DFT results

rutile germanium(IV) oxide, Tc(Ge), charge +2, spin 1/2, about D2h symmetry, nucleus: Tc with 6 O at 1.88 Å, part of the defect and with the most spin by hybrid DFT (HSE06) (remark: transition-metal guests' couplings missed their lab check; the orbital term is left out, and may be large) => principal ⁹⁹Tc hyperfine value (smallest in size) -87.5 MHz, principal ⁹⁹Tc hyperfine value (middle in size) -144 MHz, principal ⁹⁹Tc hyperfine value (largest in size) -523 MHz, core-polarization part of the isotropic ⁹⁹Tc hyperfine coupling -88.2 MHz